First-principles data

Compound	Space group	Case	Theory	Result
AuIn3Te5	P1	-	Boltzmann equation in r²SCAN+rVV10	share of the lattice thermal conductivity that is tunnelling between modes at 300 K by the Boltzmann equation in r2SCAN 19.14 %; ratio of the best direction's lattice thermal conductivity to the worst's at 300 K by the Boltzmann equation in r2SCAN 1.44; lattice thermal conductivity in its worst direction at 300 K by the Boltzmann equation in r2SCAN 0.36 W/(m K); mean width of the phonons, as a share of their frequency, at 300 K by the Boltzmann equation in r2SCAN 5.94 %; mean lattice thermal conductivity in r2SCAN with dispersion forces at 300 K 0.45 W/(m K)
magnesium nitride (Mg3N2)	R-3c, rhombohedral	(0001) surface	r2SCAN meta-GGA	surface energy 1.7 J/m²